{"formula": "[Ru(C2H7NO)(H2O)4]³⁺ complex in water", "case": "octahedral, doublet, ligand bound by 1 alcohol OH and 1 amine N, protonated at coordinated alcohol O; ligand, in any protonation state: ethanolamine", "xc": "ωB97M-V/SMD//B3LYP-D4 with 12 explicit outer waters", "Σq_IAO(outer H2O) [e]": 0.88}
{"formula": "neutral complex [Ti(C8H5O4)(OH)3(H2O)2] in water", "case": "octahedral, singlet, ligand bound by 1 carboxyl O, protonated at carboxyl O; ligand, in any protonation state: phthalate", "xc": "ωB97M-V/SMD//B3LYP-D4 with 12 explicit outer waters", "Σq_IAO(outer H2O) [e]": 0.11}
{"formula": "[Hg(CH3N5)(OH)(H2O)2]+ in aqueous media", "case": "seesaw, singlet, ligand bound by 1 ring N, protonated at ring N; ligand, in any protonation state: 5-aminotetrazolate", "xc": "ωB97M-V/SMD//B3LYP-D4 with 12 explicit outer waters", "Σq_IAO(outer H2O) [e]": 0.20}
{"formula": "aqueous [OsO4(H2O)]", "case": "trigonal bipyramidal, singlet", "xc": "ωB97M-V/SMD//B3LYP-D4 with 12 explicit outer waters", "remark": "a relaxation didn't converge", "Σq_IAO(outer H2O) [e]": 0.08}